DFT results

DFT-r2SCAN predicts that Ag2Y3Zn [P-3m1, No. 164] has a volume of 23.5 Å³ per atom.
rVV10 predicts that a free-standing 2D crystal of Hf2Se4Te2Ti [Cm, No. 8] (2 layers) has a cleavage energy of 0.41 J/m².